Simulation summary

| Formula | Symmetry | System | Theory | Remark | Result |
|---|---|---|---|---|---|
| a-Ga-Zn-O (cation ratio Ga:Zn = 2:1) | - | Ga atom (bonded to 4 O; 3.15 Å from the defect) at interstitial H (charge -1; as H on metal; nearest metals Ga at 1.5 Å, Ga at 2.5 Å, Ga at 2.8 Å, Ga at 3.0 Å and Ga at 3.1 Å) | DFT-r2SCAN | not checked against measurements; a learned potential made the glass; usually not the lowest form at this charge; without the cell's charged background, about 0.2 eV higher per unit of positive charge; with the core hole its sign may differ | initial-state contribution to the Ga 1s binding energy shift from the average over Ga atoms in the defect-free film -0.08 eV; initial-state chemical shift of the Ga 1s XPS binding energy from the same atom's defect-free value 0.00 eV |
| solid C3H6AsN (SMILES C[As](C)C#N) | - | 2 formula units per primitive cell of the P-1 molecular crystal | r2SCAN-D4//rev-vdW-DF2 | the same calculation in rev-vdW-DF2 missed its lab check on differences between like compounds | electronic sublimation energy (no vibrational corrections) 70.6 kJ mol⁻¹; latent heat of sublimation at 298 K 65.4 kJ mol⁻¹; static sublimation energy (D4 dispersion term only) 28.9 kJ mol⁻¹ |
| Lu-doped polar orthorhombic HfO2 (Pca2₁) with Lu on 6.25% of cation sites and charge-compensating vacancies on 1.56% of O sites | - | (001)-oriented film at -2% epitaxial strain, biaxial, one Hf30Lu2O63 special quasirandom structure, uniform switching through the t-phase | DFT (LDA) | the same calculation in r2SCAN+rVV10 missed its lab check; real films switch at far lower fields | E_c (intrinsic, max. path slope, forward) 14.0 MV/cm; intrinsic E_c from the steepest slope of the path (backward) 12.0 MV/cm |
| FeNi | #123 | (001) cleavage, L10-ordered, one face Ni-terminated and the other Fe-terminated, cut across a 1.77 Å interplanar gap | DFT-PBEsol | - | rigid decohesion energy at an opening of 1.4 Å 4.132 J/m^2; rigid decohesion energy at an opening of 1.9 Å 4.956 J/m^2; rigid decohesion energy at an opening of 2.6 Å 5.496 J/m^2; rigid decohesion energy at an opening of 3.6 Å 5.726 J/m^2; unrelaxed W_sep at large separation 5.769 J/m^2 |
| a-La2O3/a-HfO2 interface with a nearby oxygen vacancy | - | 0.5 Å into the amorphous HfO2 from interface 1, total charge +1, reaction: H in the O vacancy → the vacancy + H on a nearby anion | DFT-HSE06 | one path at one site in one model; a doubtful saddle; no saddle lies above both ends; not checked against measurements | activation barrier in the forward direction 2.65 eV; reverse barrier 0.00 eV |
| amorphous In-Ga-Zn oxide (In:Ga:Zn = 2:1:2) | - | O atom (bonded to 1 In and 2 Zn at 1.89 to 2.05 Å), defect-free, quenched sample 5 | r2SCAN with semicore states | such values missed their lab check; a learned potential made the glass | C_Q(¹⁷O) 5.90 MHz |
| AlN | - | pair made of a Ge dopant on an Al site and a Si dopant on an Al site (GeAl–SiAl), charge -2, atom: Si with 4 N at 1.65 to 1.81 Å, part of the defect | PBEsol ΔSCF on r2SCAN geometries | such values missed their lab check; the frozen core may make Si's shifts 10 to 20% too large | ΔE_B(Si 2p) relative to Si_Al (q = +1) -1.87 eV |
| [Sn(C3H2O4)2(H2O)2] in aqueous solution | - | octahedral, singlet, ligand bound by 4 carboxyl O; ligand, in any protonation state: malonate | B3LYP-D4/C-PCM with no outer waters | - | O–H bond length for the most positively charged H 0.976 Å; ZPVE 420.7 kJ mol⁻¹; coordination number of Sn 6 |
| the gas-phase dissociative ionization e⁻ + Si(OMe)3(dmae) → Si(OMe)3 + dmae⁺ (rearranged) + 2 e⁻ | - | dmae: 2-dimethylaminoethoxo | B2GP-PLYP-D3(BJ)//ωB97X-D3(BJ) | not checked against measurements | thermochemical threshold at 0 K 9.95 eV |
| reaction AlH3(N(CH3)3)* → AlH3* + N(CH3)3* on Al-terminated Al3Ti(110) precovered with 7.1 CH3 per nm² | - | periodic surface cell of 1.4 square nanometres | rev-vdW-DF2 | the layer has a lower arrangement that the search missed; the search may have missed a lower arrangement of the layer; the layer is metastable | Al-N separation at the saddle point for the dissociating bond 3.02 Å; ν‡ (magnitude of the imaginary frequency, fixed slab) 24 1/cm; ZPE(TS) − ZPE(reactant state) -0.06 eV |
| amorphous In-Ga-Zn oxide (In:Ga:Zn = 3:2:1) | - | Ga atom (neighbours O at 1.79, 1.83 and 1.90 Å; H at 1.68 Å; nearest metal Ga at 2.89 Å; 1.68 Å from the defect) at an O vacancy holding one H (charge +1; as H on metal; the missing O was bonded to 2 In and 2 Ga; nearest metals Ga at 1.8 Å, Ga at 2.1 Å, In at 2.5 Å, In at 2.6 Å and In at 3.6 Å) | HSE06 on r2SCAN geometries | such values missed their lab check; a learned potential made the glass | C_Q (e²qQ/h) of ⁷¹Ga -26.8 MHz; asymmetry η_Q of the quadrupole coupling tensor 0.49 |
| ZnTe | F-43m | B on Zn's site, charge +1, no free-carrier scattering, 1e20 defects/cm³ | r2SCAN + T-matrix and Boltzmann transport | this method missed its lab check on dopants that give free carriers; the defect's scattering is probably a little low | lattice thermal conductivity κ_L at 300 K including only the force-constant perturbation of the defect 14.5 W/(m·K) |
| hexagonal La2O3 | - | C dopant on a La site (CLa), total spin moment of 1 μB in the 0 charge state and 0 μB in the -1 charge state, with a metastable structure in the 0 charge state | HISS + one-dimensional multiphonon theory with HSE06 coupling | it has rearranged away from the named sites; one charge is never the lowest (negative U); one vibration describes it poorly; the host also self-traps holes; other routes probably dominate; such values missed their lab check badly, and real capture can be far faster | direct NMP hole capture cross section, 300 K, charge state -1 1.4e-17 cm² |
| 3C-SiC | F-43m | interstitial H, net spin 1 μB at charge 0 and 0 μB at charge -1, in a metastable form at charge 0 | DD-r2SCAN | one charge is never the lowest (negative U) | ε(0/1-) − E_v 1.16 eV; E_c − ε(0/1-) 1.44 eV |
| the reaction Al(CH3)3* + ZrCl4* → Al(CH3)3Cl* + ZrCl3* on Al-terminated D023-ZrAl3(110) | - | - | rev-vdW-DF2 | this method puts whole depositions too far uphill | surface reaction energy ΔE, each adsorbate in its own cell 1.17 eV |
| the reaction CH3CH2OH* → CH3CH2O* + H* on Mo(110) precovered with 1.7 C6H6 per nm² | - | 1.75 nm² cell | RPBE//rev-vdW-DF2 | not checked against measurements | surface reaction energy ΔE, each adsorbate in its own cell -1.39 eV |
| hydroxylated bixbyite Y2O3(111), with 3.1 bridging OH per nm² | - | etch step HBr(g) → Br (on 1 Y) + H (on 1 O) (HBr splitting its H-Br bond, starting over Y and O), in-plane supercell area: 1.94 nm2 | RPBE//r2SCAN+rVV10 | not checked against measurements | ΔE_rxn (separated reactants → product) -1.73 eV |
| α-cristobalite SiO2(101), 4.9 ≡Si–OH per nm² | - | one impact of a neutral 25 eV Ar atom, θ_i = 0°, b = 0.60 Å from H at +0.1 Å and 1.31 Å from O at −0.3 Å relative to the top, T_slab = 0 K | RPBE on r2SCAN geometries | not checked against measurements; one trajectory, not a mean | permanent energy change from the Ar impact (relaxed slab with the Ar and any ejected species at rest, vs. untouched slab and free projectile) 2.98 eV |
| hydroxylated monoclinic HfO2(001), with 7.6 bridging OH per nm² | - | etch step *Hf + *OH + HF(g) + NH3(g) → *Hf-F + H2O(g) + NH3(g) (HF turning OH into H2O, with NH3 as the proton's relay), in-plane supercell area: 1.06 nm2 | r2SCAN+rVV10 | the saddle covers only a later part of the step | O–Hf distance at the saddle point, longer of two bonds broken by the reaction 3.18 Å; lower bound for the TS imaginary mode (magnitude) 338 1/cm |
| TiC | #225 | vacancy-assisted Sc migration, at a Ti lattice site with a paired Ti vacancy, rich limits bounded by the pure elements or by spontaneously forming vacancies, no competing compounds included | RPBE on r2SCAN geometries | the same calculation in r2SCAN missed its lab check; an upper bound; a lower path may be missing; diffusion in real samples may be far faster | diffusion activation energy at the equilibrium vacancy concentration under Ti-rich conditions 9.65 eV; diffusion activation energy at the equilibrium vacancy concentration under C-rich conditions 9.15 eV |
| amorphous In-Zn oxide (In:Zn = 5:1) | - | In atom (bonded to 5 O at 2.07 to 2.20 Å), defect-free, quenched sample 5 | LAK on r2SCAN geometries | such values missed their lab check, which had only other elements; a learned potential made the glass | nuclear quadrupole interaction constant C_Q(¹¹⁵In) 120 MHz |
| Mo3Si | #223 | Ag dopant on a Mo site (AgMo), chemical potentials bounded by the elemental phases or spontaneous vacancy formation, competing compounds not considered | DFT-r2SCAN | not checked against measurements | Ag impurity formation energy in the Mo-rich limit, referenced to bulk Ag 3.19 eV; Ag impurity formation energy in the Si-rich limit, referenced to bulk Ag 2.75 eV |
| the second intermediate in the aqueous cleavage of the Si-N bond of Si(NH2)3-NHSiH3 (a cluster model of silicon nitride) by water (helped by H3PO4) | - | 3 further explicit waters, etchant at 1 mol/L, associative path; at this point: adduct | B3LYP-D4/C-PCM | - | d(Si–O) of the new bond 1.674 Å; angle between the newly formed bond and the leaving-group bond 119 degrees |
| AlSb (110) surface, otherwise clean | - | reaction H* + H* → H2(g) (recombinative desorption) at two bonded surface atoms (Al-H and Sb-H), 1.61 nm² simulation cell | transition-state theory on ωB97M-V//r2SCAN+rVV10 | r2SCAN+rVV10 missed its lab check on barriers | decadic logarithm of the kinetic constant for passing over the barrier, k in s⁻¹, at 400 °C 3.8; decadic logarithm of the kinetic constant for passing over the barrier, k in s⁻¹, at 550 °C 5.5; decadic logarithm of the kinetic constant for passing over the barrier, k in s⁻¹, at 700 °C 6.6 |
| MoSi2 | I4/mmm | Y migration by the vacancy mechanism, on Mo's site, paired with a vacancy of Mo | optB86b-vdW on r2SCAN geometries | not checked against measurements; an upper bound; activation energies built on it missed their lab check | migration energy in the (001) plane 5.47 eV; upper bound on the migration barrier for three-dimensional diffusion 8.18 eV; highest saddle-point energy for solute jumps, relative to the most stable solute–vacancy pair 5.47 eV |
| Si2H6* → SiH3SiH2* + H* on the Si-terminated NiSi2(111) surface with 5.2 CH2CHCH2/nm² preadsorbed | - | periodic surface cell of 1.15 square nanometres | optB88-vdW//rev-vdW-DF2 | the same calculation in rev-vdW-DF2 missed its lab check on clean surfaces' barriers; the surface itself rearranges; the layer rearranges into a lower form than its reference; the layer has a lower arrangement that the search missed; counts from the reactant's rearranged layer; the search may have missed a lower arrangement of the layer | activation barrier relative to the adsorbed reactant 1.68 eV |
| gas-phase ligand exchange NbH3Cp2 + AlCl3 → NbH2Cp2Cl + AlHCl2 | - | - | ωB97M-V//ωB97X-D3(BJ) | - | ratio of the Eckart tunneling-corrected to the uncorrected rate constant for the highest TS at 100 °C 1; ratio of the Eckart tunneling-corrected to the uncorrected rate constant for the highest TS at 200 °C 1; ratio of the Eckart tunneling-corrected to the uncorrected rate constant for the highest TS at 300 °C 1; ratio of the Eckart tunneling-corrected to the uncorrected rate constant for the highest TS at 400 °C 1 |
| fluorinated wurtzite ZnO(10-10) with 11.9 F/nm² | - | ligand transfer F* + SiH4 → H* + SiH3F, which hands H to a top Zn atom (originally bonded to 4 F and 1 O), in-plane supercell area: 1.34 nm2 | r2SCAN+rVV10 | the surface is metastable, as it has a lower form | q_Bader(Zn, reacting atom) at the TS 1.32 e; q_Bader(F, reacting atom) at the TS -0.85 e; q_Bader(Si, reacting atom) at the TS 2.87 e; q_Bader(H, reacting atom) at the TS -0.55 e |
| monoclinic As2Se3 | - | interstitial Mn (Mn_i), best-case growth conditions for incorporation, μ_Mn = -1.76 eV with the elemental standard state as zero | r2SCAN+rVV10 with HSE06 band edges | a lower state may be missing; not checked against measurements | formation energy at the VBM for charge state +3 -0.39 eV; formation energy at the VBM for charge state +2 -0.56 eV; formation energy at the VBM for charge state +1 0.75 eV; formation energy at the VBM for charge state 0 1.96 eV; formation energy at the VBM for charge state -1 3.35 eV; formation energy at the VBM for charge state -2 5.06 eV |
| bare Ir(111) | - | band of the scissor of CH2 bonded to two C (2 modes per cell) at the reacting site after the step Ru(EtCp)2 → C14H17Ru* + H* (Ru(EtCp)2 dissociates at a C-H bond of an ethyl's CH3), 1.0 nm² cell | r2SCAN+rVV10 | such values missed their lab check in r2SCAN+rVV10; the product may have lower forms | intensity-weighted band centre (harmonic) 1444 1/cm |
| bare WC(0001), ending in W | - | ordered monolayer of the thiol C8H18S (R-SH → RS* + ½ H2, R = octyl), 4.55 molecules per nm², 1 per cell | rev-vdW-DF2 | - | number of tail bonds in the gauche conformation 0 per cell; average number of bonds formed with the substrate 3 per molecule; mean bond length between adsorbate S and surface W 2.50 Å |
| hydroxylated α-Al2O3(0001) surface bearing 15.3 bridging OH per nm² | - | reaction O-H* + Si3H8 → O-SiH2(SiH3)* + SiH4 (first ligand exchange), computational cell spanning 1.37 nm^2 | rev-vdW-DF2//r2SCAN+rVV10 | not checked against measurements | energy of adsorption of the unreacted species (exothermic taken as negative) -0.50 eV; ΔE_rxn (separated reactants → separated products) 0.38 eV; reaction energy ΔE at the best site sampled, with reactants and products at infinite separation -1.11 eV; ΔE_rxn from separated reactants to products still adsorbed on the surface 0.08 eV; ΔE_des (gaseous product) 0.30 eV |